Crystal; Space group; System; Theory; Remark; Result; lab value
BaScCuTe3 (110) surface; No. 11; 7.6 Å film; HSE06; -; E_surf 0.4 J/m2; -
BiMnSe3 (010) surface; No. 11; 12.7 Å film; LDA; -; WF 5.0 eV; -
Ru4PdSi5 (110) surface; No. 123; 4.1 Å film; r²SCAN; -; WF 4.8 eV; -
Mg6RhAg; C2/m; Zn substituting for Mg (13-fold site), 1 in 24; PBEsol; -; density of states within about 0.4 eV of the Fermi energy 0.341 states/eV per atom; -
MgTa2Se4; Pnnm; -; MS2; doubtful: it includes the strain energy of another functional's geometry; formation energy per atom -0.9 eV atom⁻¹; -
InGa4PSb4; R3m; (11-20) surface, 8.6 Å film; r²SCAN; -; E_surf 0.5 J/m2; -
Cd3HgTe4 (11-20) surface; No. 156; 4.6 Å film; PBEsol; -; E_vac − E_CBM 3.4 eV; -
Y2ZnIn (110) surface; No. 225; 12.8 Å film; r2SCAN+SOC; doubtful; density of states within about 0.2 eV of the Fermi energy 0.943 states/eV per atom; -
ferric oxide; -; thin film exposing the (100) face, about 10 Å thick, with Co for the outermost Fe; PBEsol; -; WF 5.0 eV; -
YHf4Ru5 (101) surface; No. 123; 12.7 Å film; HISS; -; density of states within about 0.2 eV of the Fermi energy 0.206 states/eV per atom; -
Rh4Pt (100) surface; No. 87; 9.0 Å film; r2SCAN+SOC; -; WF 4.8 eV; -
SiGe; No. 11; substitutional Bi on the Si site (next to 1 Ge and 3 Si), 1 in 16; HSE06; -; "calculated max. energy gap near EF 0.725 eV; calculated HOMO-LUMO gap 0.000 eV"; Si0.5Ge0.5 (alloy, amorphous): optical gap = 1.45 eV (film, hydrogenated a-Si,Ge:H, about 50 at.% Ge, glow discharge, Tauc plot)